W3O8 in Pbam / rev-vdW-DF2 (remark: not checked against measurements) / ΔHf(298 K) from W(s) and O2(g, 1 bar), harmonic approximation -2.228 eV atom⁻¹